DFT results

SrCaMoAgO6 in Cm | r2SCAN (remark: doubtful: the cell and its end members may not have kept one structure) | ΔH_mix relative to Ca2MoAgO6 (C2/m) and Sr2MoAgO6 (C2/m): 5.223 meV atom⁻¹